Calculated properties

rhombohedral Lu₆WO₁₂ (space group R3̄), element: O; DFT-PBEsol (remark: with PBEsol standing in); average ¹⁷O isotropic shielding -105 ppm